Computed values

Compound & Symmetry & Case & Functional & Remark & Result & experimental value \\
\hline
RuVO₄ (010) surface & Cmmm, #65 & 9.9-Å-thick slab & r²SCAN & doubtful: it includes the strain energy of another functional's geometry & surface energy 1.02 J m⁻² & - \\
thortveitite-type indium disilicate & - & - & GGA-PBE & - & calculated E_gap 2.78 eV & - \\
SrPbZrHfO₆ & I4̄, #82 & - & mBJ & doubtful & electron band mass 0.57 m_0 & - \\
ordered Ga₀.₅Al₀.₅ (100) surface & Aem2, #39 & 9.1-Å-thick slab & r2SCAN+D3(BJ) & doubtful: it includes the strain energy of another functional's geometry & surface energy 1.00 J m⁻² & - \\
TaNbP4 & Cm & Sn substituting for Nb, 1 in 6 & GGA-PBEsol & - & energy of substitution 4.24 eV & - \\
ordered Sn₀.₅Si₀.₅O₂ (010) surface & Cmmm, #65 & 13.0-Å-thick slab & GGA-PBEsol & doubtful: it includes the strain energy of another functional's geometry & surface energy 1.20 J m⁻² & - \\
ordered Sn₀.₅Ge₀.₅O₂ (001) surface & P2₁/c, #14 & 10.2-Å-thick slab & GGA-PBE & doubtful: this method may have relaxed the cell to another structure than the given one & calculated E_gap 0.79 eV & - \\
ordered Ge₀.₅Si₂.₅N₄ & Pm, #6 & O(N) center (site 8 of 8), substitution level 1/16 & MACE-MPA-0 (machine-learned potential) & - & energy of substitution -1.86 eV & - \\
Al₄PAs₂Sb & - & film with its surfaces parallel to the (112̄0) planes, roughly 8 angstroms thick, using the ordered phase's crystallographic axes, outermost antimony atoms replaced by bismuth & PBE+D4 & - & E_vac − E_CBM 4.15 eV & - \\
CoNi₃Si₈ & Pmmm, #47 & Cᵢ (q = 0) center, 24-site supercell, all Δμ = 0 relative to the elemental phases & GGA-PBEsol & - & formation enthalpy 3.88 eV & - \\
ZnSe & P4/nmm & - & PBE+D3(BJ) & - & C44 20.90 GPa & - \\
epsilon-cobalt monosilicide (001) surface & - & 8.9-Å-thick slab & RPBE & - & work function 4.38 eV & CoSi (P213): work function 4.87 eV (polycrystal) \\
2H-CuInO2 & P63/mmc & - & PBE0 & doubtful: the step to a band edge, which was taken from another method's bands, may not hold here & calculated width of the largest electronic gap close to EF 2.302 eV; calculated electronic gap between occupied and empty levels 2.302 eV & - \\
GaAlNP & Pmm2 & Zn substituting for Ga, 1 in 8 & GGA-PBEsol & - & density of states within about 0.4 eV of the Fermi energy 0.126 states/eV per atom & - \\
ordered Ge₀.₇₅Si₀.₂₅ & P4̄m2, #115 & V(Si) (q = 0) center, 32-atom supercell, Ge-rich conditions & PET-OMat-S (machine-learned potential) & - & formation enthalpy 2.48 eV & - \\
RhCo & P6̄m2, #187 & - & GGA-PBEsol & without LO-TO splitting & highest phonon wavenumber at q = 0 (without LO–TO splitting) 281 cm-1 & - \\